{"compound": "chlorinated α-Al2O3(0001), with 5.1 terminal Cl and 5.1 bridging OH per nm²", "system": "N atom (in C4H13N2Si; bonded to 2 C and Si, and to Al of the surface) of the adsorbed product of the step O-H* + SiH(NMe2)3 → O-SiH(NMe2)2* + HNMe2, coverage 0.73 per nm²", "method": "r2SCAN+rVV10", "remark": "the product may have lower forms", "length of the N–C bond [Å]": 1.50, "length of the N–Si bond [Å]": 1.85, "d(N–Al_surf) [Å]": 1.90, "height along the surface normal, measured from the adsorbate-free slab's topmost heavy atom [Å]": -0.4}
{"compound": "ordered ZnSe0.25S0.75", "space_group": "P-43m, no. 215", "system": "Ca_Zn, an ordered alloy", "method": "r2SCAN with HSE06 band edges", "sole stable charge state [e]": 0.00}
{"compound": "clean silver (111) surface", "system": "ordered monolayer of the sulfonic acid C8H18O3S (R-SO3H → RSO3* + ½ H2, R = octyl)", "method": "rev-vdW-DF2", "remark": "not checked against measurements; a small difference, which magnifies errors", "reaction energy per additional molecule as coverage goes from 3.47 to 3.97 nm⁻² (negative if favourable) [eV]": -1.7, "reaction energy per additional molecule as coverage goes from 3.97 to 4.63 nm⁻² (negative if favourable) [eV]": -1.5}
{"compound": "ligand swap between (COD)PtH(CH3) and SiH4 in the gas phase, forming (COD)PtH2 + SiH3CH3", "system": "cod: 1,5-cyclooctadiene", "method": "PW6B95-D3(BJ)//ωB97X-D3(BJ)", "remark": "not checked against measurements", "enthalpy of the singlet transition state for step 2 of 2 relative to the separated reactants at 298 K [kJ/mol]": 84.5}
{"compound": "HCOOH* → COOH* + H* on Ru(0001) already carrying 9.8 × 10¹⁴ O adatoms/cm²", "system": "1.02 nm² cell", "method": "rev-vdW-DF2", "remark": "the barrier may be too high, as the path starts above the reactants' lowest state", "length of the breaking C-H bond in the transition state [Å]": 1.21, "magnitude of the TS imaginary frequency with the slab atoms held fixed [cm-1]": 35, "net atomic Bader charges summed over the adsorbate in the transition state [e]": -0.14, "E_ZPE(TS) − E_ZPE(IS) [eV]": -0.08}
{"compound": "Ni(111) with 4.8 Cl/nm² on the terrace", "system": "etch step *NiCl + *Cl → NiCl2(g) (the Ni is an adatom, and takes Cl from the terrace), 0.83 nm² cell", "method": "r2SCAN+rVV10", "remark": "not checked against measurements; another form of the site takes a further ligand with no barrier", "surface reaction energy before product desorption [eV]": -0.13, "E_rxn to the adsorbed product (lowest-energy configuration found) [eV]": -0.40}
{"compound": "clean niobium (110) surface", "system": "ordered monolayer of the thiol C12H26S (R-SH → RS* + ½ H2, R = dodecyl), 5.21 molecules per nm², 2 per cell", "method": "rev-vdW-DF2", "remark": "not checked against measurements", "SAM formation energy per molecule vs the unfunctionalized surface and gas-phase precursor (negative if exothermic) [eV]": -3.48, "grafting energy per unit area from the vapour onto the ungrafted surface (negative = favourable) [eV/nm²]": -18.1, "bare-substrate work function [eV]": 4.68}
{"compound": "RuCl(CO)* fragmentation step giving RuCl* + CO* on a RuAl(110) slab with an Al/Ru mixed termination", "method": "r2SCAN+rVV10//rev-vdW-DF2", "remark": "the same calculation in rev-vdW-DF2 missed its lab check; the barrier may be too low, as DFT didn't follow the whole path; an earlier saddle may be higher; the slab's lower magnetic state isn't used", "activation energy from the adsorbed reactant [eV]": 0.41}
{"compound": "a-Ga2O3", "system": "reaction Ga-O + HBr → Ga-Br + H-O of one molecule with one Ga-O bond, at one 1.96 Å bond picked for a low transition state, with the attacked Ga bonded to 5 O, and the leaving O to 3 Ga at angles of 95° and 106° to the bond", "method": "r2SCAN+rVV10", "remark": "this method missed its lab check on reaction energies; a learned potential made the glass; other bonds change too; the search is unsure in glasses with a metal; the molecule falls apart with no barrier; includes a lasting rearrangement of the glass", "reaction Gibbs energy at 25 °C and 1 bar partial pressure of each gas [eV]": -0.28, "reaction Gibbs energy at 400 °C and 1 bar partial pressure of each gas [eV]": 0.32, "reaction Gibbs energy at 900 °C and 1 bar partial pressure of each gas [eV]": 1.10}
{"compound": "beta-silicon carbide", "system": "Fe_C, charge +3, 3 unpaired electrons, Fe relaxed off the site, like an interstitial beside a vacancy, no free-carrier scattering", "method": "HSE06 (partly with r2SCAN force constants) + T-matrix and Boltzmann transport", "remark": "the same calculation in r2SCAN missed its lab check on dopants that give free carriers; the defect's scattering is probably a little low; leaves out scattering by the defect's spin or reorientation; may not be converged in the phonon mesh; from a small supercell, whose images affect the defect strongly", "threshold defect concentration (10% decrease in lattice thermal conductivity κ_lat, 300 K) [cm⁻³]": 1.8e+18, "threshold defect concentration (50% decrease in lattice thermal conductivity κ_lat, 300 K) [cm⁻³]": 3.1e+19}
{"compound": "InAlP2 (P-4m2) with Si on 3.12% of the Al sites (3.4×10²⁰ cm⁻³)", "system": "ordered alloy, periodic array of neutral dopants, at the undoped r2SCAN lattice, no spin-orbit coupling", "method": "LAK on r2SCAN geometries", "remark": "the same calculation in HSE06 missed its lab check", "calculated shift in bandgap energy from the undoped to the doped crystal (host-like band edges) [eV]": -0.027}
{"compound": "amorphous In-Zn oxide (In:Zn = 1:3)", "system": "O atom (bonded to 1 In and 3 Zn; 3.91 Å from the defect) at an O vacancy holding two H (charge +2; as one H on metal and a hydroxyl; the missing O was bonded to 4 Zn; nearest metals Zn at 1.9 Å, Zn at 1.9 Å, Zn at 2.1 Å, Zn at 3.2 Å and Zn at 3.4 Å)", "method": "LAK on r2SCAN geometries", "remark": "such values missed their lab check; a learned potential made the glass", "C_Q (e²qQ/h) of ¹⁷O [MHz]": 2.69}
{"compound": "amorphous SiO2 surface model (OH coverage = 4.1 nm⁻²)", "system": "band of the bend of OH bonded to Si (mixed with the Si-O stretch of OH bonded to Si; the higher in wavenumber of 2 such; one mode per cell) at the reacting site before the step O-H* + O-HfBr3* → (O)2HfBr2* + HBr (earlier: HfBr4 binds at O-H and loses Br as HBr), 1.5 nm² cell", "method": "PBEsol", "remark": "such values missed their lab check in r2SCAN+rVV10; one small patch, and a learned potential made the glass", "harmonic wavenumber [cm-1]": 930}
{"compound": "free-standing (100) slab of polar orthorhombic (Pca21) HfO2 with 6 cation layers", "system": "polar axis c, 1×2 cell, bare, doped with 1 Al for Hf and 1 F for O per 51 Å² cell, dopants in the outermost cation layer", "method": "r2SCAN+rVV10", "remark": "not checked against measurements", "nearest Al–F separation [Å]": 3.38, "bond-vector change averaged over bonds far from the dopants [Å]": 0.02}
{"compound": "amorphous In-Ga-Zn oxide (In:Ga:Zn = 5:1:6)", "system": "O atom (bonded to 1 In and 3 Zn; 3.07 Å from the defect) (the higher in coupling of 2 such) at an O vacancy (charge 0; the missing O was bonded to 4 Zn; nearest metals Zn at 1.5 Å, Zn at 1.6 Å, Zn at 1.7 Å, Zn at 2.9 Å and Zn at 3.2 Å)", "method": "LAK on r2SCAN geometries", "remark": "such values missed their lab check; a learned potential made the glass", "C_Q (e²qQ/h) of ¹⁷O [MHz]": 1.68}
{"compound": "W atom inserted into amorphous Ta3N5", "system": "charge +6, mean over cells' lowest sites", "method": "r2SCAN", "remark": "this method missed its lab check; a learned potential made the glass", "nearest-neighbor distance of W [Å]": 1.87}
{"compound": "amorphous mixed oxide of indium, gallium and zinc in the atomic proportions 2:1:3", "system": "11 O atoms (those within 4 Å of the defect) at an O vacancy (charge +2; the missing O was bonded to 1 Ga and 2 Zn; nearest metals Zn at 2.0 Å, Ga at 2.4 Å, Zn at 2.7 Å, Zn at 2.8 Å and Ga at 3.3 Å)", "method": "r2SCAN", "remark": "not checked against measurements; a learned potential made the glass; includes a lasting rearrangement of the glass; without the cell's charged background, about 0.2 eV higher per unit of positive charge", "mean O 1s ΔBE (initial state, same atoms, defective minus defect-free) [eV]": 0.23}
{"compound": "reaction CHCHCCH(O)CH2CH2CCH* + O* → CHCHCCH(O)CH2CH2CC* + OH* on the Rh(100) surface", "method": "optB88-vdW//rev-vdW-DF2", "remark": "the same calculation in rev-vdW-DF2 missed its lab check", "ETS − EIS, with the reactants adsorbed separately as the initial state [eV]": 1.25}
{"compound": "orthorhombic antimony trisulfide", "system": "Cu_i", "method": "DD-RSH-CAM", "nearest-neighbour distance dNN of Cu (neighbour: S), charge +2 [Å]": 2.31, "nearest-neighbour distance dNN of Cu (neighbour: S), charge +1 [Å]": 2.28, "nearest-neighbour distance dNN of Cu (neighbour: S), charge -1 [Å]": 2.24, "nearest-neighbour distance dNN of Cu (neighbour: S), charge -3 [Å]": 2.28}
{"compound": "a-InGaO (In:Ga = 2:1)", "system": "O atom (bonded to 3 In and 1 Ga; 3.78 Å from the defect) at an O vacancy (charge +2; the missing O was bonded to 2 In and 1 Ga; nearest metals Ga at 2.0 Å, In at 2.3 Å, In at 2.5 Å, Ga at 2.7 Å and In at 3.0 Å)", "method": "LAK on r2SCAN geometries", "remark": "such values missed their lab check; a learned potential made the glass", "C_Q (e²qQ/h) of ¹⁷O [MHz]": -2.48}
{"compound": "IrCl(CO)3 adsorbed on Ir(111) precovered with 11.6 Al per nm²", "system": "1.03 nm² cell", "method": "rev-vdW-DF2", "remark": "this method missed its lab check on clean surfaces; the surface itself rearranges; an adsorbed state may be short-lived; it may split as it lands; the search may have missed a lower arrangement of the layer", "energy of adsorption (negative = exothermic) [eV]": -1.98, "adsorption energy penalty vs. the clean surface (positive = weaker binding) [eV]": 1.35}
{"compound": "O vacancy near the interface of orthorhombic HfO2(100) on amorphous SiO2", "system": "2.1 Å into the amorphous SiO2 from interface 2, at a site bonded to 2 Si", "method": "r2SCAN", "remark": "one site in one model; shallow levels aren't counted", "stable charge q for EF at the VBM of orthorhombic HfO2 [e]": 2, "q_stable at EF = E_CBM of orthorhombic HfO2 [e]": 0.00}
{"compound": "AlN(0001) surface with 3/4 of the topmost Al atoms terminated by OH and the remaining 1/4 by H2O", "system": "N atom (in C8H26HfN4; bonded to 2 C and Hf; one of 2 alike) of reacted Hf(NMe2)4 (turned into C8H26HfN4 (with H2 from the slab, on O)), coverage 1.00 per nm²", "method": "PBEsol ΔSCF on r2SCAN+rVV10 geometries", "remark": "its lab check passed, but had no case like this; the slab has an unscreened polarization field; the surface is metastable, as it has a lower form; the slab's own field lowers the top's lines by roughly 0.55 eV against the substrate's; other products may be lower", "EB(N 1s) (adsorbate-free surface E_vac = 0, calibrated to one experimental line) [eV]": 403.75, "ΔBE(N 1s) vs. the substrate peak [eV]": 1.84}
{"compound": "the aqueous cleavage of the Si-N bond of Si(CH3)(NH2)2-NHSiH3 (a cluster model of SiCN) by HO2⁻ (keeping its O-O bond)", "system": "3 further explicit waters, etchant at 1 mol/L, an alternative to the lowest path found, associative path", "method": "ωB97M-V/C-PCM//B3LYP-D4", "remark": "this method missed its lab check; ωB97M-V's Si-N barriers are far below those from measured etch rates", "maximum Gibbs energy rise from the reactants or any minimum to a later transition state at 25 °C [kJ/mol]": 71.9}